1. LiZrNTe (space group P3m1): r2SCAN+rVV10 crystallographic density Dx 5.43 g/cc, energy above the lowest-energy combination of other phases 309 meV per atom, cohesive energy Ec 4.92 eV atom⁻¹, total DOS at the Fermi energy 0.20 per eV per atom
2. CrNbPt5 (space group Amm2, No. 38): r2SCAN crystallographic density Dx 17.44 g/cc, energy above the lowest-energy combination of other phases 29 meV per atom, cohesive energy Ec 6.04 eV atom⁻¹, total DOS at the Fermi energy 0.59 per eV per atom
3. iseite (Mn2Mo3O8): r2SCAN+U crystallographic density Dx 5.82 g/cc, energy above the lowest-energy combination of other phases 64 meV per atom; vs experiment: density 5.85 g/cm³ (X-ray lattice constants)
4. LaGeP2 (space group P1): r2SCAN+rVV10 crystallographic density Dx 5.00 g/cc, energy above the lowest-energy combination of other phases 46 meV per atom, cohesive energy Ec 4.76 eV atom⁻¹, total DOS at the Fermi energy 0.01 per eV per atom
5. AlCl4O2W (space group Cmcm, No. 63): r2SCAN+U+rVV10 crystallographic density Dx 3.15 g/cc, energy above the lowest-energy combination of other phases 157 meV per atom
6. InScSe4Zn (space group P2_1/c, No. 14): r2SCAN+rVV10 crystallographic density Dx 4.97 g/cc, energy above the lowest-energy combination of other phases 16 meV per atom, cohesive energy Ec 3.94 eV atom⁻¹
7. Co2O4Zn (space group Fd-3m, No. 227): r2SCAN+U crystallographic density Dx 6.25 g/cc, energy above the lowest-energy combination of other phases -47 meV per atom
8. CaSn4Sr (space group P-3m1, No. 164): r2SCAN crystallographic density Dx 5.25 g/cc, energy above the lowest-energy combination of other phases 39 meV per atom, cohesive energy Ec 3.36 eV atom⁻¹, total DOS at the Fermi energy 0.10 per eV per atom
9. CZr9 (space group P6_3/mmc, No. 194): r2SCAN crystallographic density Dx 6.38 g/cc, energy above the lowest-energy combination of other phases 26 meV per atom, total DOS at the Fermi energy 0.65 per eV per atom
10. InSbTe3 (space group R3m, No. 160): r2SCAN+rVV10 crystallographic density Dx 6.40 g/cc, energy above the lowest-energy combination of other phases 15 meV per atom, cohesive energy Ec 2.85 eV atom⁻¹
11. MAX-phase GaNTi2: r2SCAN crystallographic density Dx 5.78 g/cc, energy above the lowest-energy combination of other phases -41 meV per atom, cohesive energy Ec 5.57 eV atom⁻¹, total DOS at the Fermi energy 0.41 per eV per atom; vs experiment: density 5.75 g/cm³ (hexagonal, calculated from lattice parameters)
12. N4NiWZr (space group P2/c, No. 13): r2SCAN crystallographic density Dx 7.64 g/cc, cohesive energy Ec 5.89 eV atom⁻¹
13. CHf2 (space group R-3m, No. 166): r2SCAN crystallographic density Dx 12.50 g/cc, cohesive energy Ec 7.52 eV atom⁻¹, total DOS at the Fermi energy 0.651 per eV per atom
14. CdNiPt2 (space group P4/mmm, No. 123): r2SCAN crystallographic density Dx 15.45 g/cc, energy above the lowest-energy combination of other phases 93 meV per atom, cohesive energy Ec 4.45 eV atom⁻¹, total DOS at the Fermi energy 0.61 per eV per atom
15. Li7PS2 (space group R-3): r2SCAN crystallographic density Dx 1.09 g/cc, energy above the lowest-energy combination of other phases 257 meV per atom, cohesive energy Ec 3.00 eV atom⁻¹
16. Au2SbSe3 (space group Cm, No. 8): r2SCAN+rVV10 crystallographic density Dx 8.48 g/cc, energy above the lowest-energy combination of other phases 59 meV per atom, cohesive energy Ec 3.19 eV atom⁻¹, total DOS at the Fermi energy 0.36 per eV per atom